Computed values

Compound; Symmetry; System; Theory; Remark; Result
monoclinic Bi2O6Ru; C2/m; tellurium at the bismuth position (TeBi) (8-fold site), 1 in 8; r2SCAN; -; DOS near E_F (about ±0.4 eV) 0.326 states/eV per atom
tetragonal GaIr2Ti; P4/mmm; neutral gallium on the titanium site (GaTi), 32-atom cell; v2-sregTM; -; DOS near E_F (about ±0.4 eV) 0.373 states/eV per atom
BaCaZn; P4/mmm; Sr substituting for Ba, 12.5% Sr; LDA; -; DOS near E_F (about ±0.4 eV) 0.841 states/eV per atom
trigonal Pt5S5Se3Te2; P3m1; neutral hydrogen in an interstitial position (H_i), 45-atom cell; v2-sregTM; -; DOS near E_F (about ±0.4 eV) 0.223 states/eV per atom
monoclinic Ge11PbRh16Si4; Cm; -; HSE06; -; DOS near E_F (about ±0.4 eV) 0.328 states/eV per atom
tetragonal RuSn2; I4/mcm; osmium at the ruthenium position (OsRu), 12.5% Os; r2SCAN; -; DOS near E_F (about ±0.4 eV) 0.615 states/eV per atom
orthorhombic Fe5NiPt6; Cmmm; -; HSE06; -; "DOS near E_F (about ±0.4 eV) 0.313 states/eV per atom; spin polarisation near the Fermi level -38.36 %; maximum site-projected spin moment 3.664 μ_B"
orthorhombic Mo11W; Immm; neutral molybdenum vacancy (VMo) (site 3 of 5), 24-atom cell; r2SCAN+SOC; -; DOS near E_F (about ±0.4 eV) 0.639 states/eV per atom
SrCaN4; C2; Ba substituting for Ca, 25% Ba; r2SCAN; -; DOS near E_F (about ±0.4 eV) 0.463 states/eV per atom
tetragonal AgSe4Zr2; I41/amd; tungsten at the zirconium position (WZr), 1 in 8; optB86b-vdW; doubtful: the average over energy may be far from the value at the Fermi level itself, and can even change the other way; DOS near E_F (about ±0.4 eV) 0.265 states/eV per atom
monoclinic Cu4Ir2NiRu5; Cm; -; HSE06; -; "DOS near E_F (about ±0.4 eV) 0.684 states/eV per atom; energy relative to the composition-weighted average of IrNi3Cu2 and IrRu3Cu2 in their P-3m1 forms 65.70 meV atom⁻¹"
Ba3CaRh8In4; R-3m; -; PBEsol; -; "DOS near E_F (about ±0.4 eV) 0.737 states/eV per atom; energy relative to the composition-weighted average of BaRh2In and CaRh2In in their R-3m forms 7.130 meV atom⁻¹"
monoclinic MnO4Sb; P2/c; -; optB86b-vdW+U+SOC; -; "DOS near E_F (about ±0.4 eV) 0.306 states/eV per atom; maximum site-projected spin moment 3.545 μ_B; magnitude of the largest atomic orbital magnetic moment 0.017 μ_B"
rhombohedral Ag2In4LaPd; R-3m; neutral palladium vacancy (VPd), 32-atom cell; r2SCAN; -; DOS near E_F (about ±0.4 eV) 0.416 states/eV per atom
La2AgCu3Al4; P-4m2; Au substituting for Ag, 1 in 4; HISS; -; DOS near E_F (about ±0.4 eV) 0.497 states/eV per atom
monoclinic C4Nb3Ti5; Cm; neutral niobium vacancy (VNb) (site 2 of 2), 24-atom cell; r2SCAN; -; DOS near E_F (about ±0.4 eV) 0.559 states/eV per atom
Mn3Fe4; Fmm2; Co substituting for Mn (next to 2 Fe and 6 Mn), 8.33% Co; PBEsol; doubtful; "DOS near E_F (about ±0.4 eV) 1.260 states/eV per atom; spin polarisation near the Fermi level 39.55 %; net spin magnetisation per cell 45.41 μ_B; maximum site-projected spin moment 2.277 μ_B"
rhombohedral Au2Cu3InSn6; R-3; neutral indium on the gold site (InAu), 24-atom cell; optB86b-vdW; -; DOS near E_F (about ±0.4 eV) 0.396 states/eV per atom
B11 TiAu; P4/nmm; As substituting for Au, 1 in 16; TM; -; DOS near E_F (about ±0.4 eV) 0.589 states/eV per atom
monoclinic CuInMg4; C2/c; -; optB88-vdW; -; DOS near E_F (about ±0.4 eV) 0.364 states/eV per atom
monoclinic AgMg6Rh; C2/m; zinc at the magnesium position (ZnMg) (13-fold site), 1 in 24; HISS; -; DOS near E_F (about ±0.4 eV) 0.269 states/eV per atom
tetragonal AlSiTa4; P4/mcc; tungsten at the tantalum position (WTa), 1 in 16; MGGAC; -; DOS near E_F (about ±0.4 eV) 0.535 states/eV per atom
V5Se4; I4/m; La substituting for V (12-fold site), 1 in 15; HSE06; -; DOS near E_F (about ±0.4 eV) 0.491 states/eV per atom
cubic Sc7Y; Fm-3m; neutral yttrium vacancy (VY), 32-atom cell; r2SCAN; -; DOS near E_F (about ±0.4 eV) 1.853 states/eV per atom